Simulation summary

[r2SCAN+U] LiBaAlV2Si3O12 in P21, monoclinic: bulk modulus = 102 GPa